According to HSE06@PBE, an isolated sheet of InSbSTe2 (space group R3m, rhombohedral) (3 layers) has a calculated smallest direct gap of 1.150 eV.